An In atom (neighbours O at 2.07, 2.11, 2.16, 2.16 and 2.21 Å; nearest metal Ga at 2.99 Å; 7.29 Å from the defect) at an O vacancy holding one H (charge 0; as H on metal; the missing O was bonded to 1 In, 1 Ga and 1 Zn; nearest metals Ga at 1.7 Å, Zn at 1.9 Å, Zn at 2.9 Å, In at 3.1 Å and In at 3.6 Å) in amorphous InGaZnO4 with a low mass density of 5.24 g cm⁻³ was studied in r2SCAN meta-GGA (remark: a learned potential made the glass; it may ionize in a larger cell), where its spin-up minus spin-down s-electron count in the atomic PAW sphere equals 0.005 electrons, its spin-up minus spin-down p occupancy of the atom's PAW sphere equals 0.001 electrons and its nd↑ − nd↓ in the atom's PAW sphere equals 0.000 electrons.